Calculated properties

monoclinic Ni(BF4)F in C2/c, (010) surface, terminated by 2 F, with B beneath by r²SCAN+U -> surface relaxation Δz of the outer F atoms (relative to the slab center, outward positive) -0.08 angstrom
tetragonal YPdPtSi2 in P4/nmm, (100) surface, YPdPtSi2-terminated, with YPdPtSi2 beneath by r2SCAN -> surface relaxation Δz of the outer Y atoms (relative to the slab center, outward positive) -0.18 angstrom, surface relaxation Δz of the outer Pd atoms (relative to the slab center, outward positive) -0.26 angstrom, surface relaxation Δz of the outer Pt atoms (relative to the slab center, outward positive) 0.05 angstrom
triclinic AgFe2Mo3O12 in P-1, (001) surface, terminated by 2 O, with O and FeO beneath by r²SCAN+U -> surface relaxation Δz of the outer O atoms (relative to the slab center, outward positive) 0.00 angstrom
orthorhombic Pd2B in Pnnm, (110) surface, Pd-terminated, with Pd and 2 B beneath by r2SCAN -> surface relaxation Δz of the outer Pd atoms (relative to the slab center, outward positive) -0.12 angstrom